DFT results

Sn2VMo2S10 [P-3m1, #164] | hybrid DFT (HSE06) (remark: doubtful: it includes the strain energy of another functional's geometry) | formation energy from the elements: -0.49 eV/atom
Cr4GeC2As [P-6m2, #187] | hybrid DFT (HSE06) (remark: doubtful) | formation energy from the elements: 0.05 eV/atom
CoPt2Cu [P4/mmm, #123] | DFT (PBEsol) | formation energy from the elements: -0.12 eV/atom
C6H14AuN4O12 [P-1, #2] | MACE-MPA-0 (machine-learned potential) (remark: doubtful: it includes the strain energy of another functional's geometry) | formation energy from the elements: -0.91 eV/atom
Zr2SiGeO8 [I-4m2, #119] | SevenNet-l3i5+D3(BJ) (machine-learned potential) | formation energy from the elements: -2.85 eV/atom
Sr2Ni4Mg3Zn3 [P2/m, #10] | PET-OMat-S (machine-learned potential) | formation energy from the elements: -0.16 eV/atom
In3Sn5 [Pmmm, #47] | DFT (r2SCAN) | formation energy from the elements: 0.14 eV/atom
Sr3PbTi2O9 [P-3m1, #164] | MACE-MPA-0 (machine-learned potential) | formation energy from the elements: -2.77 eV/atom